Computed values

When As3Mn9Te4 (space group #119) is calculated with DFT (r2SCAN), the formation energy is -0.5 eV per atom.